| Compound | Space group | Case | Functional | Remark | Result |
|---|---|---|---|---|---|
| TlRbLi2TeSe | #6 | biaxially strained by +1.5% in the (001) plane | DFT (PBEsol) | - | strain energy 1.442 meV/atom; mean biaxial stress (tension positive) 0.597 GPa |
| Ga3AlP2As2 | #42 | biaxially strained by +0.5% in the (100) plane | DFT (PBEsol) | - | theoretical minimum direct band gap 1.215 eV |
| C2H6Zn | #14 | - | DD-RSH-CAM | - | theoretical minimum direct band gap 7.440 eV |
| Hf3Ti3CoSeS | #174 | biaxially strained by +0.8% in the (0001) plane | TM | - | theoretical E_g 0.00 eV |
| CrFeIr2 | #47 | - | DFT (PBEsol) | doubtful: it relaxed to a cell whose proportions differ from the given one's by over 8% | volume 12.7 Å³ per atom |
| Zr4NO | #109 | -1% uniaxial deformation along [001] | SCAN+rVV10 | doubtful: the average over energy may be far from the value at the Fermi level itself, and can even change the other way | electronic density of states near the Fermi level (within about 0.4 eV) 0.464 states/eV per atom |
| Li2HgSnS2Te2 | #42 | - | HSE06 hybrid DFT | - | theoretical E_g 1.13 eV |
| Pd2CuSn | Pmma | - | DFT (PBEsol) | - | E_form -0.37 eV/atom |
| NdSb2O4Cl | #123 | - | DFT (PBEsol) | - | E_form -2.07 eV/atom |
| Ge7S2SeTe4 | R3m | - | r2SCAN meta-GGA | - | unit-cell parameter a 4.037 Å; unit-cell edge length c 75.01 Å; ρ 5.468 g cm⁻³; average distance from each atom to its closest neighbor 2.706 Å |
| Sr2BiTaO6 | C2/m | - | DFT (PBEsol) | - | directional harmonic mean hole mass ⟨1/m_h*⟩⁻¹ 0.488 m0; Hill shear modulus 52.20 GPa; VRH-averaged elastic modulus E 138.9 GPa; polycrystalline Poisson's ratio ν (Hill average) 0.331; aggregate compressional wave velocity V_P 5.250 km/s |
| Au8In2SnPbSb4 | #65 | shear strain of +1.5% between the [100] and [010] directions | r2SCAN meta-GGA | - | average distance from each atom to its closest neighbor 2.824 Å; minimum first-shell distance around In 2.778 Å; d_max from In to its first coordination shell 2.868 Å |
| PdCoNi2Ge2 | P-6m2 | - | DFT (PBEsol) | - | E_form -0.23 eV/atom |
| ordered Ge2.5Si0.5C2 | #44 | at a pressure of 9 GPa | r2SCAN meta-GGA | - | ρ 5.623 g cm⁻³; average distance from each atom to its closest neighbor 1.942 Å; minimum first-shell distance around Ge 1.888 Å; d_max from Ge to its first coordination shell 2.895 Å; ΔV/V_0 -6.402 % |
| In2ZnSiO4 | C2/m | +3% biaxial strain in the (001) plane | SCAN+rVV10 | - | theoretical E_g 0.00 eV |
| PtF2 | Pa-3 | - | HSE12s | - | theoretical E_g 0.00 eV |